{"compound": "Ba2Ho(BO3)2Cl", "space_group": "P21/m", "system": "at 300 K", "method": "r2SCAN", "frequency below which heat is carried in 100 nm grains (50%) [cm-1]": 49, "frequency below which heat is carried in 100 nm grains (90%) [cm-1]": 238}
{"compound": "MnSi(BO3)2", "space_group": "R-3", "system": "at 600 K", "method": "r2SCAN+U", "frequency below which heat is carried in 100 nm grains (50%) [cm-1]": 147, "frequency below which heat is carried in 100 nm grains (90%) [cm-1]": 538}
{"compound": "scheelite ErVO4", "system": "at 300 K", "method": "r2SCAN", "frequency below which heat is carried in 100 nm grains (50%) [cm-1]": 82, "frequency below which heat is carried in 100 nm grains (90%) [cm-1]": 297}
{"compound": "NiTi3V2(PO4)6", "space_group": "R3", "system": "at 600 K", "method": "r2SCAN+U", "frequency below which heat is carried in 100 nm grains (50%) [cm-1]": 71, "frequency below which heat is carried in 100 nm grains (90%) [cm-1]": 200}
{"compound": "Cu2ZnSiTeSe3", "space_group": "Cm", "system": "at 300 K", "method": "r2SCAN", "frequency below which heat is carried in 100 nm grains (50%) [cm-1]": 45, "frequency below which heat is carried in 100 nm grains (90%) [cm-1]": 92}
{"compound": "InGeNbO6", "space_group": "P42nm", "system": "at 600 K", "method": "r2SCAN", "frequency below which heat is carried in 100 nm grains (50%) [cm-1]": 96, "frequency below which heat is carried in 100 nm grains (90%) [cm-1]": 252}
{"compound": "BaMn3(P2O7)2", "space_group": "P21/c", "system": "at 600 K", "method": "r2SCAN+U", "frequency below which heat is carried in 100 nm grains (50%) [cm-1]": 53, "frequency below which heat is carried in 100 nm grains (90%) [cm-1]": 226}
{"compound": "ordered Sr0.8Ca0.2F2", "space_group": "I4/m", "system": "at 600 K", "method": "r2SCAN", "frequency below which heat is carried in 100 nm grains (50%) [cm-1]": 72, "frequency below which heat is carried in 100 nm grains (90%) [cm-1]": 221}
{"compound": "Ba2Fe2O5", "space_group": "Imma", "system": "at 300 K", "method": "r2SCAN+U", "frequency below which heat is carried in 100 nm grains (50%) [cm-1]": 79, "frequency below which heat is carried in 100 nm grains (90%) [cm-1]": 375}
{"compound": "SrNb8O14", "space_group": "Pbam", "system": "at 600 K", "method": "r2SCAN", "frequency below which heat is carried in 100 nm grains (50%) [cm-1]": 89, "frequency below which heat is carried in 100 nm grains (90%) [cm-1]": 268}
{"compound": "gamma-BiB3O6", "space_group": "P21/c", "system": "at 300 K", "method": "r2SCAN", "frequency below which heat is carried in 100 nm grains (50%) [cm-1]": 183, "frequency below which heat is carried in 100 nm grains (90%) [cm-1]": 621}
{"compound": "SrIn2SnO6", "space_group": "R-3", "system": "at 300 K", "method": "r2SCAN", "frequency below which heat is carried in 100 nm grains (50%) [cm-1]": 80, "frequency below which heat is carried in 100 nm grains (90%) [cm-1]": 181}
{"compound": "ordered Ga0.5Al0.5O", "space_group": "R-3m", "system": "at 600 K", "method": "r2SCAN", "remark": "These force constants put the top of the spectrum at 736 cm⁻¹, where frozen waves give 822, so the fit is doubtful", "frequency below which heat is carried in 100 nm grains (50%) [cm-1]": 268, "frequency below which heat is carried in 100 nm grains (90%) [cm-1]": 515}
{"compound": "spinel MnCr2O4", "system": "at 300 K", "method": "r2SCAN+U", "frequency below which heat is carried in 100 nm grains (50%) [cm-1]": 125, "frequency below which heat is carried in 100 nm grains (90%) [cm-1]": 294}
{"compound": "BiScSe3", "space_group": "P21/m", "system": "at 300 K", "method": "r2SCAN+rVV10", "frequency below which heat is carried in 100 nm grains (50%) [cm-1]": 45, "frequency below which heat is carried in 100 nm grains (90%) [cm-1]": 149}
{"compound": "Ca6Ni5O15", "space_group": "P21", "system": "at 600 K", "method": "r2SCAN+U", "frequency below which heat is carried in 100 nm grains (50%) [cm-1]": 64, "frequency below which heat is carried in 100 nm grains (90%) [cm-1]": 178}
{"compound": "CaLa2S4", "space_group": "I-42d", "system": "at 300 K", "method": "r2SCAN", "frequency below which heat is carried in 100 nm grains (50%) [cm-1]": 52, "frequency below which heat is carried in 100 nm grains (90%) [cm-1]": 157}
{"compound": "Ca2Pt3O8", "space_group": "C2/m", "system": "at 300 K", "method": "r2SCAN", "frequency below which heat is carried in 100 nm grains (50%) [cm-1]": 90, "frequency below which heat is carried in 100 nm grains (90%) [cm-1]": 203}
{"compound": "NiO2", "space_group": "P63mc", "system": "at 300 K", "method": "r2SCAN+U+rVV10", "frequency below which heat is carried in 100 nm grains (50%) [cm-1]": 209, "frequency below which heat is carried in 100 nm grains (90%) [cm-1]": 394}
{"compound": "Mg2CdZnS4", "space_group": "I-42m", "system": "at 300 K", "method": "r2SCAN", "frequency below which heat is carried in 100 nm grains (50%) [cm-1]": 65, "frequency below which heat is carried in 100 nm grains (90%) [cm-1]": 164}
{"compound": "BaMg5Si3", "space_group": "Cmcm", "system": "at 600 K", "method": "r2SCAN", "frequency below which heat is carried in 100 nm grains (50%) [cm-1]": 71, "frequency below which heat is carried in 100 nm grains (90%) [cm-1]": 245}
{"compound": "congolite (Fe3B7O13Cl)", "system": "at 600 K", "method": "r2SCAN+U", "frequency below which heat is carried in 100 nm grains (50%) [cm-1]": 84, "frequency below which heat is carried in 100 nm grains (90%) [cm-1]": 445}
{"compound": "InGaAl2O6", "space_group": "C2/c", "system": "at 600 K", "method": "r2SCAN", "frequency below which heat is carried in 100 nm grains (50%) [cm-1]": 86, "frequency below which heat is carried in 100 nm grains (90%) [cm-1]": 423}
{"compound": "2H-PbI2", "system": "at 300 K", "method": "r2SCAN+rVV10", "frequency below which heat is carried in 100 nm grains (50%) [cm-1]": 25, "frequency below which heat is carried in 100 nm grains (90%) [cm-1]": 87}
{"compound": "SrAl2Se4", "space_group": "Cccm", "system": "at 600 K", "method": "r2SCAN+rVV10", "frequency below which heat is carried in 100 nm grains (50%) [cm-1]": 53, "frequency below which heat is carried in 100 nm grains (90%) [cm-1]": 191}
{"compound": "Gd2Si2O7", "space_group": "C2/m", "system": "at 600 K", "method": "r2SCAN", "frequency below which heat is carried in 100 nm grains (50%) [cm-1]": 77, "frequency below which heat is carried in 100 nm grains (90%) [cm-1]": 450}
{"compound": "ZnWN2", "space_group": "P63mc", "system": "at 300 K", "method": "r2SCAN", "frequency below which heat is carried in 100 nm grains (50%) [cm-1]": 141, "frequency below which heat is carried in 100 nm grains (90%) [cm-1]": 216}
{"compound": "Sr2Cu(PO4)2", "space_group": "C2/m", "system": "at 600 K", "method": "r2SCAN", "frequency below which heat is carried in 100 nm grains (50%) [cm-1]": 71, "frequency below which heat is carried in 100 nm grains (90%) [cm-1]": 439}
{"compound": "SrYAgTe3", "space_group": "P21/m", "system": "at 300 K", "method": "r2SCAN+rVV10", "frequency below which heat is carried in 100 nm grains (50%) [cm-1]": 44, "frequency below which heat is carried in 100 nm grains (90%) [cm-1]": 108}
{"compound": "SrMgO2", "space_group": "Pnma", "system": "at 300 K", "method": "r2SCAN", "frequency below which heat is carried in 100 nm grains (50%) [cm-1]": 106, "frequency below which heat is carried in 100 nm grains (90%) [cm-1]": 366}
{"compound": "LiSiBO4", "space_group": "I-4", "system": "at 300 K", "method": "r2SCAN", "frequency below which heat is carried in 100 nm grains (50%) [cm-1]": 167, "frequency below which heat is carried in 100 nm grains (90%) [cm-1]": 328}
{"compound": "La3FeO6", "space_group": "Cmc21", "system": "at 300 K", "method": "r2SCAN+U", "frequency below which heat is carried in 100 nm grains (50%) [cm-1]": 56, "frequency below which heat is carried in 100 nm grains (90%) [cm-1]": 190}